Computed values

* ScInBi2O6 in R3, +6.75% shear strain between [0001] and [11-20]: DFT-LDA (remark: doubtful) average electron effective mass 0.79 mₑ